Relaxed structures from a DFT study of these cases:
- perovskite BaTiO3 with 2 Y for Ba and 2 Al for Ti in 8 formula units; one quasi-random cell, stress-free
- perovskite YAlO3; stress-free

They can include metastable forms, forms that only their symmetry keeps from distorting, and reference structures, such as a clean host or a free molecule. Many lattices were held, and may come from another functional. Learned potentials proposed many of the starting structures, and made any amorphous part.

A crystal, started in the perovskite structure (AlBa3Ti3YO12), relaxed in r2SCAN+rVV10 with the lattice free:
{"group": "Cm", "cell": {"a": 11.06, "b": 11.047, "c": 3.984, "beta": 90.37}, "sites": [["Al", "2a", 0.2485, 0.5, 0.5092], ["Ba", "2a", 0.0009, 0.5, 0.0042], ["Ba", "4b", 0.2463, 0.2536, 0.001], ["O", "2a", 0.2403, 0, 0.9728], ["O", "2a", 0.263, 0.5, 0.9951], ["O", "4b", 0.1163, 0.1186, 0.4606], ["O", "4b", 0.1234, 0.374, 0.4993], ["O", "4b", 0.3713, 0.1279, 0.4883], ["O", "4b", 0.3782, 0.3837, 0.4845], ["O", "4b", 0.4962, 0.2642, 0.9838], ["Ti", "2a", 0.2409, 0, 0.5147], ["Ti", "4b", 0.4966, 0.2507, 0.5171], ["Y", "2a", 0.4773, 0.5, 0.0866]]}

A crystal, started in the perovskite structure (AlBa3Ti3YO12), relaxed in LDA with the lattice free:
{"group": "Cm", "cell": {"a": 10.951, "b": 10.935, "c": 7.858, "beta": 90.35}, "sites": [["Al", "2a", 0.2482, 0.5, 0.7542], ["Al", "2a", 0.2484, 0.5, 0.253], ["Ba", "2a", 0.0009, 0.5, 0.0002], ["Ba", "2a", 0.0016, 0.5, 0.5032], ["Ba", "4b", 0.246, 0.2532, 0.4999], ["Ba", "4b", 0.2471, 0.2541, 0.0005], ["O", "2a", 0.2272, 0, 0.9872], ["O", "2a", 0.252, 0, 0.4885], ["O", "2a", 0.2595, 0.5, 0.4984], ["O", "2a", 0.266, 0.5, 0.999], ["O", "4b", 0.1148, 0.1184, 0.7182], ["O", "4b", 0.1167, 0.1187, 0.2408], ["O", "4b", 0.1226, 0.3735, 0.7523], ["O", "4b", 0.1233, 0.3741, 0.247], ["O", "4b", 0.3696, 0.1277, 0.7509], ["O", "4b", 0.3712, 0.1273, 0.2365], ["O", "4b", 0.3768, 0.3827, 0.7376], ["O", "4b", 0.3793, 0.3841, 0.2484], ["O", "4b", 0.4938, 0.2559, 0.4935], ["O", "4b", 0.4983, 0.2711, 0.9934], ["Ti", "2a", 0.2406, 0, 0.7543], ["Ti", "2a", 0.2443, 0, 0.2575], ["Ti", "4b", 0.4966, 0.2523, 0.7564], ["Ti", "4b", 0.4975, 0.25, 0.2579], ["Y", "2a", 0.4742, 0.5, 0.5383], ["Y", "2a", 0.4839, 0.5, 0.0511]]}

A crystal, started in the perovskite structure (AlBa3Ti3YO12), loosely relaxed in PBEsol with the lattice free:
{"group": "Cm", "cell": {"a": 11.026, "b": 11.014, "c": 3.992, "beta": 90.38}, "sites": [["Al", "2a", 0.2533, 0.5, 0.5159], ["Ba", "2a", 0.0062, 0.5, 0.0112], ["Ba", "4b", 0.2518, 0.254, 0.008], ["O", "2a", 0.2454, 0, 0.9761], ["O", "2a", 0.2682, 0.5, 0.0005], ["O", "4b", 0.0012, 0.2371, 0.988], ["O", "4b", 0.1208, 0.1187, 0.4601], ["O", "4b", 0.128, 0.3739, 0.5049], ["O", "4b", 0.3756, 0.1275, 0.4918], ["O", "4b", 0.3826, 0.3826, 0.4875], ["Ti", "2a", 0.2478, 0, 0.521], ["Ti", "4b", 0.0022, 0.2493, 0.5251], ["Y", "2a", 0.4844, 0.5, 0.1097]]}

A crystal, started in the perovskite structure (AlBa3Ti3YO12), loosely relaxed in PBEsol with the lattice free:
{"group": "Amm2", "cell": {"a": 3.895, "b": 11.083, "c": 11.182}, "sites": [["Al", "2a", 0, 0, 0.2533], ["Ba", "2b", 0.5, 0, 0.4993], ["Ba", "4e", 0.5, 0.2499, 0.2528], ["O", "2b", 0.5, 0, 0.2393], ["O", "2b", 0.5, 0, 0.7436], ["O", "4d", 0, 0.1122, 0.1174], ["O", "4d", 0, 0.1199, 0.8746], ["O", "4d", 0, 0.1272, 0.3746], ["O", "4d", 0, 0.1319, 0.6213], ["O", "4e", 0.5, 0.228, 0.001], ["Ti", "2a", 0, 0, 0.7616], ["Ti", "4d", 0, 0.2494, 0.0026], ["Y", "2b", 0.5, 0, 0.0372]]}
